DFT results

compound & symmetry & case & theory & remark & result \\
\hline
LaZn4 & Cmcm & (100)-oriented surface, 12.5 Å film & r²SCAN & doubtful & mean density of states in a window of roughly ±0.2 eV centred on EF 0.595 states/eV per atom \\
ScIBr & P2_1/m & - & r²SCAN & - & mean density of states in a window of roughly ±0.2 eV centred on EF 0.665 states/eV per atom \\
MnPt2Cu6 & C2/m & - & BEEF-vdW & not the ground state & mean density of states in a window of roughly ±0.2 eV centred on EF 0.353 states/eV per atom; electron spin polarization in an energy window around EF -8.32 %; highest spin moment of any atom 3.536 μ_B \\
ZrCuSi2 & P4/nmm & (100) surface, 7.4 Å film & LDA & doubtful & mean density of states in a window of roughly ±0.2 eV centred on EF 0.557 states/eV per atom \\